At the r2SCAN with HSE06 band edges level, Mg on the In site in pyrochlore indium germanate (in the growth that favours it most) (remark: further charges may be stable) shows a formation energy with the Fermi level at midgap of 1.00 eV.